Simulation summary

Formula & System & Method & Remark & Result \\
\hline
missing oxygen atom in amorphous Ga-Zn oxide with an Ga-to-Zn atomic ratio of 5:1 & 174-atom model no. 4 & HSE06 (relaxed in HSE06) + transition-state theory with r²SCAN prefactors & a learned potential made the glass; not checked against measurements & log10(D [cm²/s]) (q = +2, T = 100 °C) -20.7; log10(D [cm²/s]) (q = +2, T = 200 °C) -16.7; log10(D [cm²/s]) (q = +2, T = 300 °C) -14.0; log10(D [cm²/s]) (q = +2, T = 400 °C) -12.1 \\
H interstitial in low-density amorphous InGaZnO4 (5.53 g/cm³) & 168-atom model no. 4 & HSE06 (relaxed in HSE06) + transition-state theory with r²SCAN prefactors & a learned potential made the glass; the activation energy is too high, to judge by measurements; corrected for the glass's own relaxation & log D (base 10, D in cm²/s) at 100 °C with E_F pinned at the CBM and trapping in the -1 charge state -18.6; log D (base 10, D in cm²/s) at 200 °C with E_F pinned at the CBM and trapping in the -1 charge state -15.1; log D (base 10, D in cm²/s) at 300 °C with E_F pinned at the CBM and trapping in the -1 charge state -12.8; log D (base 10, D in cm²/s) at 400 °C with E_F pinned at the CBM and trapping in the -1 charge state -11.2 \\
hydrogen interstitial defect in a-Ga-Zn-O, Ga/Zn = 1/1 & 162-atom model no. 7 & HISS + transition-state theory with r²SCAN prefactors & a learned potential made the glass; the activation energy is too high, to judge by measurements & log D (base 10, D in cm²/s) at 100 °C with E_F pinned at the CBM and trapping in the -1 charge state -24.7; log D (base 10, D in cm²/s) at 200 °C with E_F pinned at the CBM and trapping in the -1 charge state -19.6; log D (base 10, D in cm²/s) at 300 °C with E_F pinned at the CBM and trapping in the -1 charge state -16.3; log D (base 10, D in cm²/s) at 400 °C with E_F pinned at the CBM and trapping in the -1 charge state -13.9 \\
hydrogen interstitial defect in a-In-Ga-O, In/Ga = 1/1 & 180-atom model no. 6 & HSE06 + transition-state theory with r²SCAN prefactors & a learned potential made the glass; the activation energy is too high, to judge by measurements & log10(D [cm²/s]) (q = +1, T = 100 °C) -20.5; log10(D [cm²/s]) (q = +1, T = 200 °C) -16.4; log10(D [cm²/s]) (q = +1, T = 300 °C) -13.7; log10(D [cm²/s]) (q = +1, T = 400 °C) -11.8 \\